DFT results

Task: estimate the HSE06 on r2SCAN geometries result for an O atom (bonded to 3 In and 1 Ga; 2.93 Å from the defect) at an O vacancy holding one H (charge -1; as H on metal; the missing O was bonded to 2 In and 1 Ga; nearest metals Zn at 1.7 Å, In at 2.0 Å, In at 2.5 Å, Zn at 3.0 Å and Ga at 3.5 Å) in a-InGaZnO4 (cooling rate 270 K/ps) (remark: such values missed their lab check; a learned potential made the glass; it may ionize in a larger cell; metals trap two of the electrons, and in HSE06 such forms are almost never as stable as charge +1).
Answer: ¹⁷O quadrupolar coupling constant C_Q -1.61 MHz